First-principles data

r2SCAN meta-GGA predicts that NiScSn in P-62m has a shear modulus G of 64 GPa and an elastic modulus (E) of 162 GPa.
the bands' velocities (r2SCAN, with PBEsol's spin-orbit correction) gives AlCeNi2 in P6_3/mmc a plasma energy ħω_p calculated with r2SCAN, including any SOC shift of 3.26 eV.
r2SCAN meta-GGA gives Al2GaN3 in Cmc2_1 a κph,a (300 K, r2SCAN BTE) of 101.74 W/(m·K), a κL along b at room temperature (r2SCAN, phonon BTE) of 106.97 W/(m·K), a κL,c(300 K) from DFT (r2SCAN) + phonon BTE of 117.89 W/(m·K), a phonon mean free path at 50% cumulative lattice thermal conductivity at room temperature (BTE, r2SCAN) of 623.3 nm, a direction-averaged phonon thermal conductivity of the isotopically pure crystal at room temperature from the Boltzmann transport equation with r2SCAN of 112.88 W/(m·K) and a four-phonon (4ph) share of scattering among the phonons responsible for heat transport at room temperature from the Peierls–Boltzmann equation in r2SCAN of 1.7 %.
r2SCAN, for the best-conducting or the mean polarisation predicts that Ga11Se16 in P-4m2 has an energy ħω_pl of the lowest plasma resonance (highest-conductivity or mean polarisation) of 0.80 eV.
r2SCAN meta-GGA gives NaPbTl2 in I4/mmm an E_f of -0.13 eV atom⁻¹.
r2SCAN meta-GGA gives AlNb6Sn in Pm-3 a calculated E_gap of 0.00 eV.
r2SCAN+rVV10 predicts that TlHfTe2 in P-3m1 has a spin polarization of the current (negative for minority spin) of 0.00 %, a root-mean-square Fermi speed ⟨v_F²⟩^(1/2) of 6.47 10⁵ m/s, an ωp,min over all directions of 3.19 eV, a resistivity–MFP product of 23.3 10⁻¹⁶ Ω m², a best-axis resistivity scaling figure of merit ρ0 × λ of 20.3 10⁻¹⁶ Ω m² and a resistivity–mean free path product along the least favorable axis of 33.0 10⁻¹⁶ Ω m².
phonons at Γ and the response to a field (r2SCAN+rVV10) gives SrZnOSe in P63mc (temperature: 600, carriers: holes, doping: 19) a static dielectric constant used in AMSET of 10.1 and an effective POP energy of 36 meV.
r2SCAN meta-GGA predicts that Sc11Os4 in Fm-3m has a shear modulus G of 31 GPa and an elastic modulus (E) of 84 GPa.
rev-vdW-DF2 predicts that BrSZr in Pmmn has a magnetization M of 0.00 Bohr magnetons per atom.
Boltzmann equation in r2SCAN+rVV10 gives Sc2SeSi in Cmcm a fraction of the phonon thermal conductivity carried by interband tunneling at room temperature (r2SCAN BTE) of 1.23 % and a mean relative phonon linewidth at room temperature (BTE, r2SCAN) of 0.58 %.
r2SCAN+U gives MnO6Sm2Ti in P2_1/c an E_f of -3.39 eV atom⁻¹.